First-principles data

| Compound | Case | Theory | Remark | Energy relative to AbA BaC stacking [meV per unit cell] | Interlayer spacing between the facing atomic planes [Å] |
|---|---|---|---|---|---|
| antiparallel bilayer of ZrS2 on H-MoTe2 midway between AbA BaC and AbA CbA stacking | stacking listed bottom to top, anions in uppercase, layers strained to a common in-plane lattice constant | optB86b-vdW | not checked against measurements; rough, as the gap is nearly or fully closed; sensitive to the choice of valence shells | 6.27 | 3.261 |
| antiparallel bilayer of PtS2 on H-MoTe2 in AbA CbA stacking | stacking listed bottom to top, anions in uppercase, layers strained to a common in-plane lattice constant | rev-vdW-DF2 | not checked against measurements; sensitive to the choice of valence shells | 8.77 | 3.072 |